Computed values

formula, space group, case, lab value, method, remark, result
ZrV2Ru3, P4/mmm, "(110) surface, 4.2 Å film", -, PBEsol, -, γ_surf 2.5 J/m2
Ti2Si3, "P6_3/mmc, no. 194", "point defect V_Si^× (7-fold site), supercell of 40 atoms, under silicon-rich conditions", -, r²SCAN+rVV10, -, defect formation energy 2.3 eV
InPbClI2, "Cmcm, no. 63", -, -, GW (G₀W₀@r²SCAN), -, calculated band-gap energy 3.0 eV
Ti3Ru2Pt, "P4/mmm, no. 123", -, -, PBEsol, -, density of states N(E) averaged over approximately EF ± 0.2 eV 0.926 states/eV per atom; shear modulus (VRH average) 76.29 GPa; Young's modulus (Voigt–Reuss–Hill average) 205.5 GPa; elastic stiffness constant C11 315.8 GPa; elastic stiffness constant C12 173.7 GPa; elastic stiffness constant C13 181.5 GPa
Mg8YZn4, "I4/mmm, no. 139", "point defect Li_Mg (14-fold site), substitution level 1/32", -, PET-OMAD-S (machine-learned potential), -, substitution energy E_sub 0.0 eV
Ag2GaGeTe4, "I-4, no. 82", "point defect Ge_Ag^× (site 1 of 2), simulation box of 32 atoms", -, r²SCAN+SOC, -, density of states N(E) averaged over approximately EF ± 0.4 eV 0.320 states/eV per atom
K2SrZn2S4, "C2/m, no. 12", -, -, r²SCAN, -, atomic volume 26 Å^3/atom
TiCu2, -, "(10-10) thin film, thickness ~7 Å, Co replacing the outermost Cu atoms", -, MS1, -, calculated band-gap energy 0.0 eV
Si4C, "Imm2, no. 44", "point defect Bi_Si (site 2 of 5), substitution level 1/40", -, BEEF-vdW, -, density of states N(E) averaged over approximately EF ± 0.4 eV 0.105 states/eV per atom
Fe3CoPd2Ni6, "Pm, no. 6", "point defect Co_Pd^× (next to 4 Fe, 6 Ni and 2 Pd), pure-element reservoirs, 24-atom supercell", -, PBEsol, -, defect formation energy 0.1 eV
GaAl2P2Sb(010), "Cm, no. 8", slab thickness = 4.0 Å, -, MACE-MPA-0 (machine-learned potential), -, γ_surf 0.6 J/m2
Ca3Pd2As4, C2/m, "neutral Ca vacancy (site 1 of 2), 36-atom cell, from the pure elements", -, PBEsol, doubtful, defect formation energy 3.4 eV
Ag4Al3, -, "(100) thin film, approx. thickness: 11 Å, orientation: {211} (parent cubic basis), substitution: Li for outermost Ag", -, r²SCAN, -, WF 3.0 eV
Mg5Y, -, "(101) thin film, ~13 Å slab cut parallel to {301} of the tetragonal parent structure, with Cd occupying the outermost Mg sites", -, LDA, -, WF 4.0 eV
SrLaAgS2Te, Cmcm, "Bi substituting for Te, 16.7% Bi", -, PBEsol, "doubtful: the k-mesh, or the interpolation on it, may be too coarse", total spin magnetic moment of the cell 0.333 μB; highest spin moment of any atom 0.085 μB
CdSn3O4, "P2_1/m, no. 11", -, -, optB86b-vdW, -, calculated gap between the highest occupied and lowest unoccupied levels 0.048 eV
stannite-type Cu2ZnGeS4, -, "point defect Ca_Cu, substitution level 1/10", "undoped Cu2ZnGeS4 (stannite, I-42m): band gap = 2.25 eV (300 K, direct)", HSE06, -, calculated maximum bandgap in the neighbourhood of the Fermi energy 1.355 eV; calculated gap between the highest occupied and lowest unoccupied levels 0.000 eV
InGa3Se3S, "Pm, no. 6", "atomically thin sheet, layer number N = 1", -, PET-OMat-S+D3(BJ) (machine-learned potential), -, cleavage energy 0.3 J/m2
SiS2(010), "Pna2_1, no. 33", slab thickness = 11.6 Å, -, GW (G₀W₀@r²SCAN), -, calculated minimum direct band gap 5.024 eV
SrGeTeO6(11-20), "P312, no. 149", slab thickness = 7.6 Å, -, LDA, -, calculated minimum direct band gap 1.684 eV
YAu4Zn3, "R-3m, no. 166", -, -, r²SCAN, -, density of states N(E) averaged over approximately EF ± 0.2 eV 0.367 states/eV per atom
CsRbLa2O4(11-20), "P-6m2, no. 187", slab thickness = 9.3 Å, -, N12, doubtful: it includes the strain energy of another functional's geometry, γ_surf 0.5 J/m2
Pd3Te4, "I4_1/amd, no. 141", "point defect Ni_Pd (4-fold site), substitution level 1/12", -, HSE06, -, density of states N(E) averaged over approximately EF ± 0.4 eV 0.447 states/eV per atom
Ba2SrNBi, P4/mmm, "neutral Li interstitial, 30-atom cell, from the pure elements", -, r²SCAN, doubtful, defect formation energy 1.0 eV